DFT results

low-density a-InGaZnO4 (ρ = 5.53 g/cm³), In atom (bonded to 6 O at 2.12 to 2.29 Å), no defects, quench #1 by HSE06 on r²SCAN geometries (remark: such values missed their lab check, which had only other elements; a learned potential made the glass) => ¹¹⁵In NQCC (C_Q) 207 MHz
β-Si3N4(0001) with 6.0 NH2 and 6.0 NH per nm², band of the N-H stretch of hydrogen-bonded NH2 bonded to two Si (the higher in wavenumber of 2 such; one mode per cell) at the reacting site after the step N-H* + MoCl5 → N-MoCl4* + HCl, 1.5 nm² cell by r²SCAN+rVV10 (remark: such values missed their lab check in r2SCAN+rVV10; the product may have lower forms) => harm. freq. 3192 1/cm, harmonic vibrational frequency upon H-to-D isotopic substitution 2330 1/cm
hydroxylated monoclinic ZrO2(-111), with 4.5 bridging OH per nm², P atom (in C4H10O3P; bonded to 3 O and C) of reacted BuPO3H2 (split into C4H10O3P (on Zr) and H (on O)), coverage 0.75 per nm² by r²SCAN on r²SCAN+rVV10 geometries (remark: other products may be lower) => Bader charge on P in the ground state 3.48 e, P Bader charge (core-hole state, incl. hole charge) 2.78 e, adsorbate's uptake of Bader electrons in response to core ionisation (overstates the charge transfer) 0.18
polar orthorhombic HfO2 (S.G. 29, Pca21), 1.56% O site vacancies, uncompensated, film orientation: (001), biaxial strain: +2%, cell: Hf32O63 by DFT (LDA) (remark: not checked against measurements) => ε_r^S (static, mean) 23.2, static dielectric constant normal to the film at fixed strain 22.4, mean high-frequency relative permittivity 5.37, ε_a at fixed strain (static, long axis) 20.7, b-axis static k value at fixed strain 26.4, ε_cc(0) at fixed strain, c being the polar axis 22.4
gas-phase metathesis Si(CH3)3(N(CH3)2) + Si2H6 → SiH(CH3)2(N(CH3)2) + CH3SiH2SiH3 by ωB97M-V//ωB97X-D3(BJ) (remark: not checked against measurements) => singlet TS enthalpy relative to isolated reactants (T = 298 K) 273.7 kJ mol⁻¹
alpha-tantalum, Ir_{Ta} center by DFT-r2SCAN (remark: the same calculation in PBEsol missed its lab check) => elastic dipole P, with P_ij = P δ_ij (positive for expansion of the host) -7.0 eV
clean m-HfO2(-111), C atom (in C5H7O2; bonded to H and 2 C) of reacted acetylacetone (enol) (split into C5H7O2 (on Hf) and H (on O)), adsorbed at a surface density of 0.76 × 10¹⁴ per cm² by r²SCAN+rVV10 (remark: other products may be lower) => C-H bond distance 1.08 angstrom, bond distance R(C–C) 1.40 angstrom, vertical offset Δz from the highest non-H atom of the pre-adsorption surface 2.4 angstrom
gas-phase reaction Cu(acac) → Cu + acac, acac: acetylacetonato by ωB97M-V//PBE0-D3(BJ) (remark: not checked against measurements) => enthalpy of bond dissociation at 298 K 333.5 kJ mol⁻¹, G(products) − G(reactants) at 298 K and 1 bar 289 kJ mol⁻¹, G(products) − G(reactants) at 500 K and 1 bar 258 kJ mol⁻¹, G(products) − G(reactants) at 700 K and 1 bar 227 kJ mol⁻¹
rutile TiO2 with 2 Ti replaced by Al and 1 oxygen vacancy in a supercell of 8 formula units, P1 configuration, lowest in energy of those found, (101) film with in-plane lattice 50% of the way from unstrained to SnO2-matched, ideal rutile setting by PBEsol on r²SCAN+rVV10 geometries (remark: this method missed its lab check) => a-axis high-frequency permittivity ε_∞ 5.34, b-axis optical permittivity 5.37, high-frequency dielectric constant along c 6.44
reaction Si(CH3)3(N(C(CH3)(NCH3))(CH3))* → Me-amd* + Si(CH3)3* on Ir(111), Me-amd: N,N'-dimethylacetamidinate by RPBE//rev-vdW-DF2 (remark: not checked against measurements) => ΔE of reaction with adsorbates at infinite separation -1.59 eV
dried a-SiO2 with strained, exposed Si atoms and 1.4 free OH groups per nm², C atom (bonded to 3 H and C; C-C 1.47 Å) of intact adsorbed acetone, adsorbed at a surface density of 0.69 × 10¹⁴ per cm² by PBEsol ΔSCF on r²SCAN+rVV10 geometries (remark: not checked against measurements; one small patch, and a learned potential made the glass; the surface is metastable, as it has a lower form; at best metastable, as a reacted form is lower) => core-level C 1s binding-energy shift (relative to C bonded to 3 H and C in gaseous acetone) 0.60 eV
the reaction SiFI3* → SiFI2* + I* on Si-terminated IrSi(011) (axes b < a < c) by RPBE//rev-vdW-DF2 (remark: no saddle, as the path falls straight to the products; the top lies below the separated reactants or products) => energy of the highest point on the proposed path relative to the gas-phase reactant 0.34 eV
gas-phase TS for protolytic formation of NbBr4I from NbBr5 and HI with release of HBr, singlet pathway by ωB97X-D3(BJ) => r(Nb–Br) for the bond being broken 2.71 angstrom, Mayer bond index of the breaking Nb···Br bond 0.70, r(H–I) for the bond being broken 1.83 angstrom, Mayer bond index of the breaking H···I bond 0.51, r(Nb–I) for the bond being formed 2.92 angstrom, MBO(Nb···I) for the bond being formed 0.72
gaseous Ir(CO)(N2), name: carbonyl(dinitrogen)iridium by r²SCAN-D4//ωB97X-D3(BJ) (remark: not checked against measurements) => ionisation energy (vertical) 8.49 eV, adiabatic ionization energy (AIE) 8.52 eV
F in place of one Si atom 5.1 Å below the Si-terminated C49-TiSi2(021) surface, axes a < c < b by RPBE on rescaled rev-vdW-DF2 geometries (remark: the same calculation in rev-vdW-DF2 missed its lab check on pure metals; the real surface would probably be partly covered by its own adatoms) => formation energy of substitutional F on the Si site relative to HF(g) − 1/2 H2(g) and Si(s) 2.42 eV
α-Al2O3 (R-3c), Ga on Al's site, in its lowest form at each charge by HSEsol (remark: not checked against measurements) => charge-state +1 relaxation volume, Fermi level pinned to the valence band edge 4.3 Å³, charge-state +1 relaxation volume, Fermi level pinned to the conduction band edge 12.2 Å³